CrKO4Tl (Cmcm) by DFT-HSE06 => computed band gap 2.82 eV
CdMg2Sb2 (P3m1) by r2SCAN+rVV10 => computed band gap 0.13 eV
AgO3Se (P2_1/m) by r2SCAN+rVV10 => computed band gap 0.00 eV
Eu3S8Si2 (R-3c) by DFT-HSE06 => computed band gap 0.00 eV
C4H10N10O8P2Zn3 (C2/c) by DFT-HSE06 => computed band gap 5.53 eV
U3Ni3Sb4 (I-43d) by DFT-r2SCAN => computed band gap 0.13 eV; vs expt.: band gap 0.27 eV (Y3Au3Sb4 type, polycrystal, thermal gap from exp(Eg/2kT) fit above about 230 K, resistivity and Hall effect)
GeSi3 (P-4m2) by DFT-HSE06 => computed band gap 0.92 eV
CsGa9Rb2 (I-4m2) by DFT-HSE06 => computed band gap 0.48 eV
C3H5N9O3 (P2_1) by r2SCAN+rVV10 => computed band gap 3.56 eV
C7H7Ag2BrO8S (P-1) by DFT-HSE06 => computed band gap 3.54 eV
Sr2CaMg (Imm2) by DFT-r2SCAN => computed band gap 0.00 eV
Sr3Ga2O5Cl2 (P212121) by DFT-HSE06 => computed band gap 5.25 eV
Au3CoY4 (P4/mmm) by DFT-r2SCAN => computed band gap 0.00 eV
O7Sr3TiV (I4mm) by DFT-HSE06 => computed band gap 2.02 eV
O6PdSr2Ti (Fm-3m) by DFT-HSE06 => computed band gap 2.40 eV
K2YGaCl6 (R3) by DFT-HSE06 => computed band gap 4.66 eV
AcCs3Np2O9 (P-3m1) by r2SCAN+U => computed band gap 2.42 eV
Cs3F9Hg2Na (P-3m1) by DFT-HSE06 => computed band gap 0.00 eV
C16H18OS (P-1) by DFT-HSE06 => computed band gap 4.91 eV
C24H35I2NO5 (P1) by DFT-HSE06 => computed band gap 4.44 eV
Ba2ILiO6 (Fm-3m) by DFT-HSE06 => computed band gap 4.21 eV
Cl6CoKV (C2) by r2SCAN+U+rVV10 => computed band gap 1.46 eV
InK3Sb2 (Ibam) by r2SCAN+rVV10 => computed band gap 1.16 eV
Ba6Mn2Na2O17Ta2 (P-3m1) by DFT-HSE06 => computed band gap 3.38 eV
Rb3PtH5 (P4/mbm) by GW (G0W0 from r2SCAN) => computed band gap 5.14 eV
Hf2Li6N6Zr (P-31m) by DFT-HSE06 => computed band gap 2.86 eV
AlCa3GaSi2 (Imm2) by DFT-r2SCAN => computed band gap 0.00 eV
MnS4Se2Ta2 (Cc) by DFT-HSE06 => computed band gap 0.00 eV
AlBa2Pd2 (R-3m) by r2SCAN+rVV10 => computed band gap 0.00 eV
La3MgRh8 (R3m) by DFT-r2SCAN => computed band gap 0.00 eV
Cl8Fe3Na2 (R-3) by DFT-HSE06 => computed band gap 3.87 eV
Ge4LuN7Sr (P6_3mc) by DFT-HSE06 => computed band gap 2.95 eV